Q: What does harmonic transition-state theory on r2SCAN+rVV10//rev-vdW-DF2 give for H2O* + F* -> HF* + OH* on Al/Cu-terminated θ CuAl2 (101) (remark: the same calculation in rev-vdW-DF2 missed its lab check on barriers; a lower minimum lies just before the saddle)?
A: The common logarithm of the rate constant of the forward reaction in s⁻¹ per site, at 200 °C and unit coverages is 5.9, the common logarithm of the rate constant of the forward reaction in s⁻¹ per site, at 300 °C and unit coverages is 7.3 and the common logarithm of the rate constant of the forward reaction in s⁻¹ per site, at 400 °C and unit coverages is 8.3.